Computed values

Calculations on the gas-phase dissociative electron attachment e⁻ + ZnEt(NMe2) → ZnEt + NMe2⁻ with CCSD(T)//ωB97X-D3(BJ) (remark: not checked against measurements) yield a thermochemical threshold energy at 0 K of 2.62 eV.
With B2GP-PLYP-D3(BJ)//ωB97X-D3(BJ), we obtain for the gas-phase dissociative electron attachment e⁻ + Cu(acac)(PH3) → Cu(PH3)⁻ (as loosely held pieces) + acac (acac: acetylacetonato) (remark: not checked against measurements) a thermochemical threshold energy at 0 K of 3.80 eV.